r²SCAN predicts that Mo interstitial in a-Al2SiO5 (charge 0, mean over cells' lowest sites) (remark: not checked against measurements; a learned potential made the glass) has a solution energy (against bulk Mo) of 3.53 eV and a solution energy (against a free Mo atom) of -2.09 eV.
HSE06 ΔSCF on r2SCAN geometries predicts that the metal atom (of those within 4 Å) whose 1s level changes most at an O vacancy (charge +2) in non-crystalline In–Ga–Zn oxide with [In]:[Ga]:[Zn] = 10:1:1 (remark: not checked against measurements; a learned potential made the glass; without the cell's charged background, about 0.2 eV higher per unit of positive charge; some sites aren't minima in HSE06; some sites include a lasting rearrangement of the glass) has a core-level Zn 2p binding-energy shift (relative to its element's mean in the defect-free film, lowest of 5 sites where that is Zn) of 0.03 eV and a core-level Zn 2p binding-energy shift (relative to its element's mean in the defect-free film, highest of 5 sites where that is Zn) of 0.69 eV.
HSE06-D3(BJ)//r2SCAN+rVV10 gives the reaction O-Ta(NMe2)4* → O-TaH(NMe2)3* + MeN=CH2 (β-hydride elimination; following O-H* + Ta(NMe2)5 → O-Ta(NMe2)4* + HNMe2; the grafted Ta is bonded to one O of the surface) on α-cristobalite SiO2(101) slab with 4.9 single Si–OH groups per square nanometer of surface (1.63 nm² cell) (remark: not checked against measurements) a reaction energy (to the separated products) of 2.19 eV, a reaction energy (to the separated products, at the best site found) of 1.89 eV, a reaction energy (to the adsorbed products, before desorption) of 1.80 eV and a desorption energy of the gaseous product of 0.39 eV.
r²SCAN predicts that Be on Ga's site next to a vacancy of Ga in wurtzite GaN in P63mc (net spin 1 μB at charge +1 and 0 μB at charge 0, in a metastable form at charge 0) (remark: the same atoms are lower as another defect; a lower electronic state was found; such barriers missed their lab check, and real ones can be far lower) has a classical capture barrier from the configuration-coordinate curves (electron capture at charge +1) of 0.21 eV, a Marcus capture barrier (electron capture at charge +1) of 0.17 eV and a Marcus capture barrier (hole capture at charge 0) of 0.17 eV.
TASK on r2SCAN+rVV10 geometries predicts that a wurtzite Al0.67Sc0.33N(0001) capacitor with short-circuited Pd(001) electrodes (8 cation planes thick, ordered alloy with zigzag chains of the rarer cation, fcc Pd strained to fit the film, abrupt single-domain model) (remark: the same calculation in HSE06 missed its lab check; the electrode is strained by up to 6.7%; an electrode reconstructed) has an electron barrier (interface that the polarization points away from) of 2.51 eV, an electron barrier (interface that the polarization points toward) of 1.89 eV, a hole barrier (interface that the polarization points away from) of 1.26 eV and a hole barrier (interface that the polarization points toward) of 1.89 eV.
r²SCAN predicts that an O atom (bonded to 2 Ga and 1 Zn; 3.09 Å from the defect) at an O vacancy (charge 0; the missing O was bonded to 2 In and 2 Zn; nearest metals In at 1.3 Å, Zn at 2.1 Å, In at 2.4 Å, Zn at 3.1 Å and Zn at 3.1 Å) in non-crystalline In–Ga–Zn oxide with [In]:[Ga]:[Zn] = 2:1:3 (remark: such values missed their lab check; a learned potential made the glass) has a quadrupole coupling C_Q of ¹⁷O of 4.95 MHz and a field-gradient asymmetry η of 0.75.
harmonic transition-state theory on RPBE//rev-vdW-DF2 predicts that cleavage of SiHCl3* into SiCl3* + H* on a NbSi2(10-12) slab terminated by Si and pre-covered by 3.9 CH3O per nm² (1.53 nm² cell) (remark: it may split as it lands; the saddle is mainly another motion than the bond's breaking; may be too fast, as any rise to the separated fragments isn't counted; the reactant is unbound in this method, so this means little) has a log10 of the forward rate constant in s⁻¹ (200 °C) of 6.5, a log10 of the forward rate constant in s⁻¹ (300 °C) of 7.4 and a log10 of the forward rate constant in s⁻¹ (400 °C) of 8.1.
TASK on r2SCAN+rVV10 geometries gives W-site-doped 2H-WS2 (P63/mmc) with an atomic ratio Fe/(W + Fe) of 4.17% (7.7×10²⁰ cm⁻³) (bulk layered crystal, periodic array of neutral dopants, at the undoped r2SCAN+rVV10 lattice, site symmetry -6m2, no spin-orbit coupling) (remark: not checked against measurements; another form is close in energy, and other methods may prefer it) a shift on doping of the lowest level into which the conduction band edge splits (majority spin) of 0.059 eV, a spectral weight of the lowest level into which the conduction band edge splits (majority spin) of 64 %, a shift on doping of the second-lowest level into which the conduction band edge splits (majority spin) of 0.222 eV and a spectral weight of the second-lowest level into which the conduction band edge splits (majority spin) of 22 %.
transition-state theory on r2SCAN+rVV10 predicts that the reaction N-H* + N-Ti(NMe2)3* → (N)2Ti(NMe2)2* + HNMe2 (later ligand exchange; following N-H* + Ti(NMe2)4 → N-Ti(NMe2)3* + HNMe2; the grafted Ti is bonded to one NH of the surface) on β-Si3N4(0001) surface with 6.0 NH2/nm² and 6.0 NH/nm² (1.50 nm² cell) (remark: this method missed its lab check on barriers; may be largely strain) has a log10 of the rate constant of crossing the barrier in s⁻¹ (100 °C) of -1.3, a log10 of the rate constant of crossing the barrier in s⁻¹ (200 °C) of 1.7, a log10 of the rate constant of crossing the barrier in s⁻¹ (300 °C) of 3.6 and a log10 of the rate constant of crossing the barrier in s⁻¹ (400 °C) of 5.0.
PBEsol on HSE06 geometries gives a complex of Hf-site Mg and Hf-site W in monoclinic hafnium(IV) oxide in P21/c (charge -2, spin 1, about C1 symmetry, nucleus: O with 1 W at 1.96 Å, 1 Hf at 1.99 Å and 1 Mg at 2.17 Å, 1.96 Å from the atom with the most spin) an isotropic ¹⁷O hyperfine coupling a of 1.66 MHz, an axial ¹⁷O hyperfine coupling b (A∥ = a + 2b) of -2.82 MHz, a quadrupole coupling eQVzz/h of ¹⁷O of -2.34 MHz and a net spin on the atom (in its Voronoi cell) of 0.074 electrons.
harmonic transition-state theory on r2SCAN+rVV10//rev-vdW-DF2 gives the reaction chd* → cyclo[CH2CHCHCHCHCH]* + H* on Mo(110) precovered with 2.7 CH2CHCH2 per nm² (1.12 nm² cell, chd: 1,3-cyclohexadiene) (remark: the same calculation in rev-vdW-DF2 missed its lab check on clean surfaces' barriers; the layer rearranges into a higher form than its reference, and a lower one may exist; may be too fast, as any rise to the separated fragments isn't counted) a log10 of the forward rate constant in s⁻¹ (200 °C) of 12.8, a log10 of the forward rate constant in s⁻¹ (300 °C) of 12.9 and a log10 of the forward rate constant in s⁻¹ (400 °C) of 12.9.
r2SCAN+rVV10 gives the reaction O-H* + As(NMe2)3 → O-As(NMe2)2* + HNMe2 (first ligand exchange) on hydroxylated α-Al2O3(0001) surface bearing 15.3 bridging OH per nm² (1.37 nm² cell) a highest occupied level of the slab (before the step, relative to vacuum) of -5.57 eV, a lowest unoccupied level of the slab (before the step, relative to vacuum) of -0.60 eV and a change in the cell's outward dipole (at the transition state, from the surface before the step) of 0.60 e Å.